Computed values

RhVO4 (Pnc2) by r²SCAN -> formation energy -1.84 eV per atom
monoclinic CrNiO6Y2 (#14) by r2SCAN+U -> mean atomic volume 10.9 A^3/atom
Au6IBr3 (Cmcm) by r2SCAN+D4 -> formation energy -0.04 eV per atom
orthorhombic BaN8P4Sr (#44) by r²SCAN -> compression modulus 141 GPa
monoclinic O6P2Ti (#14) by r2SCAN+rVV10 -> total magnetic moment per atom 0.00 Bohr magnetons per atom
trigonal Sr2(SO4)2·H2O (#152) by r2SCAN+rVV10 -> mean atomic volume 12.9 A^3/atom
TlPdCrF6 (Pmmm) by r2SCAN+U -> largest local moment 2.46 Bohr magnetons, magnetization 0.00 T, E(lowest non-FM order) − E(FM) -78 meV per magnetic atom
monoclinic sodium iridate (#12) by r2SCAN+rVV10 -> density 7.13 g cm⁻³, formation energy with respect to competing phases 10 meV atom⁻¹, atomisation energy per atom 4.47 eV per atom, total density of states (TDOS) at E_F 0.14 per eV per atom